Computed values

* Cr$_{2}$FeGe (Ama2): r2SCAN net magnetic moment 0.00 μB/atom
* Cu$_{8}$In$_{3}$Sn (P3m1): r2SCAN states at the Fermi level 0.21 per eV per atom
* La$_{7}$Ir$_{4}$Pd (Cm): r2SCAN electrons per atom (filled shells, Pd 4d) 9.2, band centre from the Fermi level (filled shells, Pd 4d) -3.59 eV
* Hf$_{4}$IrCu (P4/mmm): r2SCAN electrons per atom (filled shells, Hf 5d) 3.1, band centre from the Fermi level (filled shells, Hf 5d) -1.95 eV, electrons per atom (filled shells, Ir 5d) 8.0, band centre from the Fermi level (filled shells, Ir 5d) -3.50 eV, electrons per atom (filled shells, Cu 3d) 9.7, band centre from the Fermi level (filled shells, Cu 3d) -3.43 eV